Computed values

According to LDA, HgNa$_{2}$S$_{2}$Se$_{2}$Si (Fmm2) has a volume per atom of 25 Å3/atom.